Simulation summary

With WC, we obtain for a neutral Ga monovacancy (4-fold site) in GaLuO3 (Cm, no. 8) (30-atom cell) a computed largest eigenvalue gap in the neighborhood of the Fermi level of 2.408 eV and a computed E_gap (HOMO-LUMO) of 0.000 eV. Calculations on a neutral Mn monovacancy in LiMn2InTe4 (I-42m, no. 121) (32-atom cell, from the pure elements) with r²SCAN yield an E_f of 2.72 eV. Calculations on GaAlO3(11-20) surface (R-3, no. 148) (9.8 Å film) with PET-OMAD-S (machine-learned potential) yield a surface energy σ of 1.76 J/m^2. With rSCAN, we obtain for Si2GeSn(11-20) surface (P3m1, no. 156) (4.1 Å film, hydrogen-capped) (remark: doubtful: it includes the strain energy of another functional's geometry) an excess energy per unit surface area vs. the bulk and free H2 molecules of 0.186 J/m^2. Calculations on a neutral B self-interstitial in Ga3B2As5 (Cm, no. 8) (30-atom cell) with PBEsol (remark: doubtful: the moment doesn't fit the electron count, so bands are partly filled on this k-mesh) yield a M_tot per cell of 0.712 μB and a maximum local spin moment of 0.132 μB. With PBE, we obtain for NaMnP(100) surface (P4/nmm, no. 129) (11.1 Å film) a density of states N(E) averaged over approximately EF ± 0.2 eV of 0.560 states/eV per atom, a spin polarization near the Fermi level of -40.16 % and a maximum local spin moment of 2.567 μB. Calculations on FeB-type ZrGe(010) surface (7.9 Å film) with AM05 (remark: doubtful: it includes the strain energy of another functional's geometry) yield a surface energy σ of 1.68 J/m^2. Calculations on a neutral Bi monovacancy in Ti4GaC2Bi (P-6m2, no. 187) (32-atom cell, from the pure elements) with LDA (remark: doubtful: it includes the strain energy of another functional's geometry) yield an E_f of 0.05 eV. With HSEsol, we obtain for Al2PAs(11-20) surface (R3m, no. 160) (3.9 Å film) an electron affinity χ of 3.53 eV. With LDA, we obtain for LaYO3(001) surface (C2/m, no. 12) (5.7 Å film) a surface energy σ of 0.90 J/m^2. Calculations on Ga2TeSe (P3m1, no. 156) with PBE+D3 yield a hole effective mass (harmonic mean over directions) of 0.116 m0. Calculations on In3GaBi4 (I-42m, no. 121) with PET-OMat-S (machine-learned potential) yield a formation enthalpy of 0.04 eV atom⁻¹. With mBJ, we obtain for KNaMg2F6 (P4/mmm) a computed largest eigenvalue gap in the neighborhood of the Fermi level of 10.85 eV and a computed E_gap (HOMO-LUMO) of 10.85 eV. With LAK, we obtain for TaWMo2 (Fm-3m, no. 225) a density of states N(E) averaged over approximately EF ± 0.4 eV of 0.455 states/eV per atom. Calculations on a neutral Ga antisite on the Te site in a sheet of GaTe (36-atom cell) with PW91 yield a maximum local spin moment of 0.246 μB. Calculations on a Sn-on-In substitution in ScInSi2O7 (C2, no. 5) (1 in 4) with r²SCAN (remark: doubtful: it includes the strain energy of another functional's geometry) yield a substitutional energy of 2.00 eV. Calculations on Ca4Zr4S7O5 (P1, no. 1) with r²SCAN yield an electron band mass of 2.09 m0. With PBEsol, we obtain for the (010) surface of HfSnO4 (Cmmm) (13.6 Å film) a mean nearest-neighbour distance of 2.021 Å, a distance between the top and bottom atomic planes of the slab of 13.16 Å and a shortest interatomic contact of 1.968 Å. With optB88-vdW, we obtain for GeSnSSe (R3m) a computed largest eigenvalue gap in the neighborhood of the Fermi level of 0.224 eV and a computed E_gap (HOMO-LUMO) of 0.224 eV. With PBE, we obtain for the (100) surface of HfO2 (P42/nmc) (5.3 Å film) an ionization energy of 4.71 eV. Calculations on an In-on-W substitution (site 1 of 4) in W4SSe7 (P3m1, no. 156) (1 in 12) with PBE+D3(BJ) (remark: doubtful: the moment doesn't fit the electron count, so bands are partly filled on this k-mesh) yield a computed E_gap (HOMO-LUMO) of 0.000 eV. With PET-OMat-S (machine-learned potential), we obtain for Na3InCo2O6 (C2/m) a bulk modulus B0 of 106 GPa. Calculations on marcasite-type FeSe2(010) surface (11.6 Å film) with r²SCAN (remark: doubtful) yield an ionization energy of 5.06 eV. Calculations on HfZrTiN3 (Imm2) with PBE yield a cell length a of 3.167 Å, a lattice parameter b of 4.482 Å, a lattice constant c of 9.501 Å, a theoretical density of 8.855 g/cc, a mean nearest-neighbour distance of 2.212 Å and a shortest interatomic contact of 2.200 Å.